DFT results

DFT (PBEsol) run on self-diffusion of Cu along the fcc Cu Σ5 (310)[001] symmetric tilt grain boundary (remark: the same calculation in r2SCAN missed its lab check) finished: Cu monovacancy formation energy = 0.73 eV, self-interstitial formation energy in Cu = 0.30 eV
DFT (PBEsol) run on Cu self-diffusion along the coincidence interface of Cu(001) with TiN(001), matched at 13:9 surface cells, rotated by 33.7°, TiN strained by 1.5% and 1.5% (remark: the same calculation in r2SCAN missed its lab check; an idealized interface) finished: Cu monovacancy formation energy = 0.24 eV, self-interstitial formation energy in Cu = 0.47 eV